| Crystal | System | Theory | Remark | log₁₀ of the equilibrium monomer fraction on a formula-unit basis at 100 °C | log₁₀ of the equilibrium monomer fraction on a formula-unit basis at 200 °C | log₁₀ of the equilibrium monomer fraction on a formula-unit basis at 300 °C | log₁₀ of the equilibrium monomer fraction on a formula-unit basis at 400 °C |
|---|---|---|---|---|---|---|---|
| gaseous NbCl5 | 10 Pa in a N2 background of 100 Pa | ωB97M-V//PBE0-D3(BJ) | not checked against measurements | 0.0 | 0.0 | 0.0 | 0.0 |